Calculated properties

formula & space group & functional & net spin moment with SOC [μB per formula unit] \\
\hline
intermetallic Y$_{5}$Ga$_{2}$Sn & No. 140 & r²SCAN & 0.78 \\